{"formula": "Ru2 Ti1 W1", "sg": "#63", "xc": "DFT (LDA)", "remark": "doubtful: it includes the strain energy of another functional's geometry", "formation energy [eV/atom]": -0.3}
{"formula": "Al1 N4 P1 Zn2", "sg": "#82", "xc": "AM05", "formation energy [eV/atom]": -0.8}
{"formula": "Pd5 Sn1", "sg": "#12", "xc": "RPA@r2SCAN", "formation energy [eV/atom]": -0.4}
{"formula": "Cr3 Rb3 S1 Se5", "sg": "#8", "xc": "DFT (LDA)", "remark": "doubtful: it includes the strain energy of another functional's geometry", "formation energy [eV/atom]": -0.8}